Crystal; System; Method; Remark; Result
Zn(C2H5)2(a) → Zn(C2H5)(a) + C2H5(a) on fluorine-precovered molybdenum (110) at 10.7 F nm⁻²; lateral cell area: 1.12 nm²; harmonic transition-state theory on rev-vdW-DF2; "this method missed its lab check on clean surfaces' barriers; the layer rearranges into a higher form than its reference, and a lower one may exist; an adsorbed state may be short-lived; the layer has a lower arrangement that the search missed; no saddle, as the path falls straight to the products; may be too fast, as any rise to the separated fragments isn't counted"; "log10 of the forward rate constant in s⁻¹ (200 °C) 10.8; log10 of the forward rate constant in s⁻¹ (300 °C) 11.1; log10 of the forward rate constant in s⁻¹ (400 °C) 11.3"
the reaction CHCHCHCO* → CCHCHCO* + H* on Ru(0001); -; harmonic transition-state theory on RPBE//rev-vdW-DF2; -; "log10 of the forward rate constant in s⁻¹ (200 °C) 11.2; log10 of the forward rate constant in s⁻¹ (300 °C) 11.6; log10 of the forward rate constant in s⁻¹ (400 °C) 11.9; log10 of the backward rate constant in s⁻¹ (300 °C, per site at unit coverages) 7.9"